Simulation summary

Calculations on tetragonal TiCoRh₂ (#123) with DFT-r2SCAN yield a bulk modulus of 218 GPa.

With DFT-r2SCAN, we obtain for hexagonal Ce₃CdAlS₇ (#173) a bulk modulus of 47 GPa.

Calculations on Ag8In3 (C2/m) with DFT-r2SCAN yield a bulk modulus of 90 GPa.

With DFT-r2SCAN, we obtain for monoclinic Rb₃Ba₁₀Cu₂Nb₁₅O₅₀ (#10) a bulk modulus of 81 GPa.